First-principles data

According to SevenNet-l3i5 (machine-learned potential), CuAu6 (space group P4/mmm) has an E_form of 0.05 eV atom⁻¹.